Simulation summary

## cubic IrRhCo$_{4}$ in F-43m, #216
DFT (r2SCAN) results
interband ε2 (3 eV): 19
interband ε2 (5 eV): 6.0